We ran vdW-DF on Ca4Si2Se7S [Pm] (+1.6% biaxial strain in the (100) plane) and found that its atomic volume is 27.7 Å^3/atom.
We ran DFT-HSE06 on AlGaCu2O2Se2 [No. 5] (remark: doubtful) and found that its calculated Eg^dir is 1.384 eV.
When AuPdSrSi2 [No. 119] (-1.2% strain applied along the [110] axis) is calculated with DFT-HSE06, the atomic volume is 19.0 Å^3/atom.
When Ag2PdLa [No. 160] (at the lattice parameters of LaPdCu2) is calculated with DFT-PBEsol (remark: without LO-TO splitting), the highest-frequency Γ mode without LO–TO splitting is 253 cm⁻¹.
We ran rev-vdW-DF2 on V5Pt [Cmmm] and found that its mean density of states in a window of roughly ±0.2 eV centred on EF is 0.878 states/eV per atom.
We ran DFT-r2SCAN on Ir5Pt3 [P4/mmm] (at 2.5 GPa) and found that its relative change in volume ΔV/V0 is -0.742 %.
When IrCaB [No. 187] is calculated with PET-OMat-S (machine-learned potential), the GH is 38.12 GPa, the modulus of elasticity (Hill average) is 101.3 GPa, the C11 is 206.1 GPa, the C12 is 130.3 GPa, the C13 is 43.27 GPa and the C33 is 116.9 GPa.
We ran DFT-r2SCAN on Mg4BiSbN6 [Cm] and found that its mass per unit volume is 5.077 g/cm3, its mean nearest-neighbour distance is 2.038 Å, its cell length a is 5.941 Å, its b-axis lattice constant is 10.35 Å, its unit-cell parameter c is 5.448 Å and its cell angle beta (conventional cell) is 90.16 degrees.
When In4SeS3 [No. 8] (biaxial ε∥ = -0.5%, (100) plane) is calculated with HSE06+D3(BJ) (remark: without LO-TO splitting), the highest-frequency Γ mode without LO–TO splitting is 325 cm⁻¹.
When Ca2Mg2AgAu3Zn2 [C2] is calculated with DFT-PBEsol, the mean density of states in a window of roughly ±0.4 eV centred on EF is 0.434 states/eV per atom, the maximum zone-centre vibrational frequency of the computational cell is 259.4 cm⁻¹ and the ΔH_mix relative to CaMgAu2Zn (I-4m2) and CaMgAg2Zn (I-4m2) is -1.802 meV/atom.
We ran DFT-HSE06 on MnNi7 [Fm-3m] (-2.25% biaxial strain in the (001) plane) (remark: doubtful: the cells may be in different spin or electronic states, so their differences needn't come from the stated change) and found that its lowest Γ-point phonon frequency excluding acoustic modes (imaginary reported as negative) is 132.3 cm⁻¹.
We ran SOGGA on Cu2GeS3 [No. 44] (-1.2% strain applied along the [001] axis) and found that its mean density of states in a window of roughly ±0.2 eV centred on EF is 0.091 states/eV per atom, its strain energy is 0.493 meV/atom and its tension-positive uniaxial stress is -0.633 GPa.
When MgSr [No. 221] is calculated with r²SCAN+D3(BJ)+SOC, the calculated energy gap is 0.00 eV.
We ran DFT-HSE06 on CuBiO2 [No. 194] and found that its formation energy is -0.84 eV atom⁻¹.
We ran DFT-r2SCAN on Ru2Sc3Si [No. 123] (at the lattice parameters of Sc3Ru2Ga) and found that its mean density of states in a window of roughly ±0.2 eV centred on EF is 0.389 states/eV per atom, its intraband plasma frequency ωp (isotropic average) is 4.898 eV, its basal-plane Drude plasma energy ħω_p is 5.455 eV, its Drude plasma frequency for light polarized along c is 3.531 eV, its ⟨ρλ⟩ (orientational average) is 13.62 10⁻¹⁶ Ω m² and its resistivity–mean free path product in the basal plane is 10.82 10⁻¹⁶ Ω m².
When Hg7STe6 [No. 166] is calculated with TASK (remark: doubtful), the mean density of states in a window of roughly ±0.4 eV centred on EF is 0.437 states/eV per atom.